DFT results

When Pd6AgAu (space group P4/mmm, tetragonal) is calculated with r2SCAN, the sizes of spin moments (with spin-orbit coupling, Pd) is 0.20 μB and the net spin moment (with spin-orbit coupling) is 1.18 μB per formula unit.
We ran r2SCAN on Ti2CrIr (space group P4/mmm, tetragonal) and found that its sizes of spin moments (with spin-orbit coupling, Ti) is 0.32 μB, its sizes of spin moments (with spin-orbit coupling, Cr) is 1.56 μB and its net spin moment (with spin-orbit coupling) is 0.85 μB per formula unit.
When Rh4PdPt2 (space group R-3m) is calculated with r2SCAN, the sizes of spin moments (with spin-orbit coupling, Pd) is 0.25 μB and the net spin moment (with spin-orbit coupling) is 0.87 μB per formula unit.
We ran r2SCAN+rVV10 on GdIrI6 (space group C2, monoclinic) and found that its sizes of spin moments (with spin-orbit coupling, Gd) is 6.97 μB and its net spin moment (with spin-orbit coupling) is 6.98 μB per formula unit.
When Na2SrPuS4 (space group P2/m) is calculated with r2SCAN, the sizes of spin moments (with spin-orbit coupling, Pu) is 3.80 μB and the net spin moment (with spin-orbit coupling) is 3.85 μB per formula unit.
We ran r2SCAN on MnAm6Ge2S14 (space group P3) and found that its sizes of spin moments (with spin-orbit coupling, Mn) is 3.72 μB, its sizes of spin moments (with spin-orbit coupling, Am) is 5.77 μB and its net spin moment (with spin-orbit coupling) is 40.05 μB per formula unit.
When CaVTeO6 (space group P-31c, trigonal) is calculated with r2SCAN, the sizes of spin moments (with spin-orbit coupling, V) is 0.77 μB.
We ran r2SCAN+U on SrNiOsO6 (space group P312, trigonal) and found that its sizes of spin moments (with spin-orbit coupling, Ni) is 1.62 μB and its net spin moment (with spin-orbit coupling) is 1.99 μB per formula unit.